CaPbI4 in No. 12
functional: r²SCAN+rVV10
crystallographic density D_x: 5.05 g/cm³
decomposition energy ΔE_d (compound minus competing phases): 1 meV atom⁻¹
atomisation energy per atom: 3.15 eV atom⁻¹

K2Zr3Te4 in No. 160
functional: rev-vdW-DF2
crystallographic density D_x: 5.31 g/cm³
decomposition energy ΔE_d (compound minus competing phases): 151 meV atom⁻¹
density of states at the Fermi energy: 0.57 per eV per atom

CaNi48Rh15 in No. 187
functional: DFT-r2SCAN
crystallographic density D_x: 9.82 g/cm³
decomposition energy ΔE_d (compound minus competing phases): 58 meV atom⁻¹
atomisation energy per atom: 4.76 eV atom⁻¹
density of states at the Fermi energy: 1.32 per eV per atom

ReRuB3 in No. 186
functional: DFT-r2SCAN
crystallographic density D_x: 11.17 g/cm³
decomposition energy ΔE_d (compound minus competing phases): 36 meV atom⁻¹
atomisation energy per atom: 6.86 eV atom⁻¹
density of states at the Fermi energy: 0.23 per eV per atom

Co16MoO6(TeO4)(TeO6)3(TeO3)3 in No. 1
functional: r²SCAN+U+rVV10
crystallographic density D_x: 5.63 g/cm³
decomposition energy ΔE_d (compound minus competing phases): 55 meV atom⁻¹

CsSc3Zr2N6 in No. 194
functional: DFT-r2SCAN
crystallographic density D_x: 5.49 g/cm³
atomisation energy per atom: 6.19 eV atom⁻¹

Na2MoO4 in Fd-3m
functional: DFT-r2SCAN
crystallographic density D_x: 3.67 g/cm³
decomposition energy ΔE_d (compound minus competing phases): -103 meV atom⁻¹
atomisation energy per atom: 4.97 eV atom⁻¹
measured: density 3.6 g/cm³ (cubic, H1_1 type)

MgGa2SnN4 in No. 7
functional: DFT-r2SCAN
crystallographic density D_x: 5.59 g/cm³
decomposition energy ΔE_d (compound minus competing phases): 14 meV atom⁻¹
atomisation energy per atom: 4.27 eV atom⁻¹

Ni3RhAs4Se4 in No. 1
functional: DFT-r2SCAN
crystallographic density D_x: 7.23 g/cm³
decomposition energy ΔE_d (compound minus competing phases): 18 meV atom⁻¹
atomisation energy per atom: 3.80 eV atom⁻¹
density of states at the Fermi energy: 0.34 per eV per atom

Ag5CrF8 in No. 14
functional: DFT-r2SCAN
crystallographic density D_x: 6.11 g/cm³
decomposition energy ΔE_d (compound minus competing phases): 19 meV atom⁻¹
atomisation energy per atom: 3.50 eV atom⁻¹

LiPN2 in I-42d
functional: DFT-r2SCAN
crystallographic density D_x: 2.95 g/cm³
atomisation energy per atom: 4.60 eV atom⁻¹

YBi2O4Cl in No. 123
functional: r²SCAN+U
crystallographic density D_x: 7.52 g/cm³
decomposition energy ΔE_d (compound minus competing phases): -78 meV atom⁻¹